Task: estimate the harmonic transition-state theory on r2SCAN+rVV10//rev-vdW-DF2 result for the reaction CHCCHC* → CCHCC* + H* on Ir(100) (remark: the same calculation in rev-vdW-DF2 missed its lab check on barriers).
Answer: log10(k<sub>1</sub>/s⁻¹), forward step, T = 200 °C 3.5, log10(k<sub>1</sub>/s⁻¹), forward step, T = 300 °C 5.3, log10(k<sub>1</sub>/s⁻¹), forward step, T = 400 °C 6.5 and log₁₀(k_−1/s⁻¹), reverse step, per site with θ = 1 for each reacting adsorbate, T = 300 °C 6.2

Q: What does HSE06//r2SCAN+rVV10 give for GaN(10-10), with one OH on each top Ga and one H on each top N, after adsorbing 1.0 HF per nm² (0.99 nm² cell) (remark: a rebuilt layer, which a real surface needn't reach)?
A: The ΔE<sub>vac</sub> vs. the unmodified surface (referenced to the potential deep in the slab) is 0.09 eV.

Task: estimate the r2SCAN on r2SCAN+rVV10 geometries result for a C atom (in C3NiO3; bonded to O and Ni) of the adsorbed product of the step Ni(CO)4 → Ni(CO)3* + CO* on bare W(110) surface (surface concentration Γ = 0.88 nm⁻²) (remark: the product may have lower forms).
Answer: initial-state Bader charge of C (no core hole) 1.01 e, Bader atomic charge q(C) in the core-hole final state, hole charge counted 0.38 e and core-hole-induced increase in the adsorbate's Bader electron count (overestimates CT) 0.96

Task: estimate the r2SCAN result for Sn substituting for In at the In core of a 30° Shockley partial in InP (indium monophosphide) in #216 (Burgers vector 1/6⟨112⟩, line along ⟨110⟩, glide plane (111), core structure: glide set, with its core atoms paired along the line, one defect per 16.7 Å of line).
Answer: shortest interatomic distance from Sn in the bulk crystal (charge state +1) 2.54 angstrom and Lowdin charge of Sn, bulk defect in charge state +1 0.59 e

Q: What does r2SCAN give for Ir<sub>Si</sub> in Ni<sub>3</sub>Si (trinickel silicide) in #221 (element-rich limits at μ<sub>i</sub> = μ<sub>i</sub>(pure element) or where a vacancy formation energy reaches zero, other compounds neglected) (remark: not checked against measurements)?
A: The solution energy of Ir under Ni-rich conditions, relative to bulk Ir is 1.26 eV and the solution energy of Ir under Si-rich conditions, relative to bulk Ir is 3.00 eV.

Task: estimate the HSE06 result for monoclinic Hf<sub>0.5</sub>Zr<sub>0.5</sub>O<sub>2</sub> (P21/c) alloyed with Mg and Nb at 6.25% and 12.5% of the metal sites, respectively (σ = 0, single SQS configuration, Hf<sub>13</sub>Zr<sub>13</sub>Nb<sub>4</sub>Mg<sub>2</sub>O<sub>64</sub>).
Answer: direction-averaged clamped-strain static permittivity 19.6, smallest principal value of ε<sub>r</sub>^S (static) 16.3, ε<sub>2</sub>^S (static, ε<sub>1</sub>^S ≤ ε<sub>2</sub>^S ≤ ε<sub>3</sub>^S, principal values) 20.2 and largest eigenvalue of the static dielectric tensor at fixed strain 22.2

Q: What does PBEsol ΔSCF on r2SCAN+rVV10 geometries give for an O atom (bonded to Ru; one of 3 alike) of intact adsorbed RuO4 on aminated monoclinic HfO2(001), with 3.8 bridging NH2 and 3.8 bridging OH per nm² (coverage 0.95 per nm²) (remark: its lab check passed, but had no case like this; the surface is metastable, as it has a lower form; less sure, as electrons probably drifted into a level that the hole pulls down)?
A: The O 1s BE (vs. E<sub>vac</sub> of the adsorbate-free surface, one-point calibration to experiment) is 536.42 eV and the O 1s BE shift from the substrate signal is 1.60 eV.

Task: estimate the PBE0-D3(BJ)/SMD//B3LYP-D4 result for the aqueous oxidation of the Si-Si bond of SiH(OH)-SiH2 in the ring SiH(OH)(SiH2)5 (a cluster model of amorphous silicon) by peracetic acid (reactants plus 3 explicit H2O, etchant conc. 1 M, multistep oxidative route) (remark: this method missed its lab check).
Answer: effective activation Gibbs energy at 25 °C (maximum rise above the lowest preceding minimum, reactants included) 70.9 kJ mol⁻¹ and log10(k<sub>Eyring</sub>/s⁻¹) per bond at 25 °C with 1 mol/L etchant 0.4

Task: estimate the HSE06 result for the Si<sub>B</sub>–O<sub>N</sub> center in c-boron nitride (charge +1, spin 1/2, about Cs symmetry, nucleus: B with 4 N at 1.53 to 1.57 Å, 2.51 Å from the atom with the most spin, mean of 2 alike) (remark: this charge is never the stable one; in a test radical the isotropic part was over 25% off the all-electron value).
Answer: A(¹¹B) principal value (smallest in magnitude) 9.91 MHz, middle ¹¹B hyperfine tensor eigenvalue (ordered by magnitude) 10.9 MHz, largest-magnitude principal value of A(¹¹B) 13.3 MHz and core spin-polarisation contribution to the ¹¹B Fermi contact term 0.00 MHz

Q: What does r2SCAN give for antipolar orthorhombic (Pbca) HfO2 with N on 3.12% of the anion sites and compensating vacancies on 1.56% of the O sites (clamped to the polar phase's (111) plane at 0% biaxial strain, in its own lowest orientation, Hf32O61N2 cell) (remark: not checked against measurements)?
A: The smallest pseudocubic lattice constant is 5.014 angstrom, the middle pseudocubic lattice parameter is 5.089 angstrom and the maximum pseudocubic lattice parameter is 5.230 angstrom.

Q: What does HSE06 give for the Mg<sub>Si</sub>–C<sub>Si</sub> center in α-quartz silicon(IV) oxide (global-minimum configuration found for each charge state) (remark: depends on the cell's size; not checked against measurements)?
A: The pressure coefficient of the (0/-1) transition level relative to the valence band maximum is 109 meV/GPa and the pressure coefficient of E<sub>C</sub> − ε(0/-1) is -4 meV/GPa.

Q: What does RPBE//rev-vdW-DF2 give for OOH on PF<sub>3</sub>-precovered Ru(0001) (2.9 PF<sub>3</sub>/nm²) (lateral cell area: 1.02 nm²) (remark: the same calculation in rev-vdW-DF2 missed its lab check on clean surfaces; an adsorbed state may be short-lived; a bond is so stretched that an adsorbate may be little more than its pieces; includes a transfer of charge that depends on the cell, and is probably overstated)?
A: The weakening of adsorption relative to the clean surface (positive if weaker) is 0.09 eV.